Task: estimate the PBEsol result for HfS<sub>4</sub>Sn in Pc (remark: doubtful: it includes the strain energy of another functional's geometry).
Answer: energy of formation -0.88 eV per atom

Q: What does PET-OMAD-S (machine-learned potential) give for Ga<sub>2</sub>Nb in P6/mmm?
A: The energy of formation is -0.15 eV per atom.

Task: estimate the MACE-MPA-0 (machine-learned potential) result for AlBiS<sub>3</sub> in R3c.
Answer: energy of formation -0.60 eV per atom

Q: What does PBE give for InGe in F-43m?
A: The energy of formation is 0.27 eV per atom.

Q: What does r2SCAN give for O<sub>2</sub>Sn in P4<sub>2</sub>/nmc (remark: doubtful: it includes the strain energy of another functional's geometry)?
A: The energy of formation is -1.70 eV per atom.
Experiment gives O2Sn (tetragonal, P42/mnm) a formation enthalpy of -580.7 kJ/mol (298 K).

Task: estimate the PBE result for KO<sub>6</sub>ScTi<sub>2</sub> in Amm2.
Answer: energy of formation -2.90 eV per atom

Q: What does SevenNet-0 (machine-learned potential) give for LuO<sub>7</sub>Si<sub>2</sub>Y in C2?
A: The energy of formation is -3.29 eV per atom.

Q: What does r2SCAN+D3(BJ) give for BaGa<sub>4</sub>SrTe<sub>8</sub> in C2 (remark: doubtful: it includes the strain energy of another functional's geometry)?
A: The energy of formation is -0.90 eV per atom.